Calculations on GeN (Pnnm) with r²SCAN+D3(BJ) yield a highest zone-centre vibration of the computed cell of 877.6 cm⁻¹. Calculations on MoNa₂O₂S₂ (C2/c) with HSE12s (remark: without LO-TO splitting) yield a top optical phonon of 951 cm-1.